Calculated properties

Formula; Space group; System; Theory; Remark; Result
AgAlCo2Te4; I-42m, tetragonal; -; MS-PBEl; "not the ground state; doubtful"; near-Fermi-level density of states (DOS, window half-width ≈ 0.2 eV) 0.836 states/eV per atom
Hf2NiPtSi4; Pm, monoclinic; -; WC; -; near-Fermi-level density of states (DOS, window half-width ≈ 0.2 eV) 0.279 states/eV per atom
S3SnSr; Pm-3m, cubic; at 12 GPa; vdW-DF-cx; -; "near-Fermi-level density of states (DOS, window half-width ≈ 0.2 eV) 0.363 states/eV per atom; Hill shear modulus 41.87 GPa; Young's modulus E in the Hill approximation 111.4 GPa; stiffness matrix element C11 222.6 GPa; stiffness matrix element C12 52.18 GPa; stiffness matrix element C44 24.90 GPa"
Hf4InGaN2; P-6m2; -; MS1; -; near-Fermi-level density of states (DOS, window half-width ≈ 0.2 eV) 0.296 states/eV per atom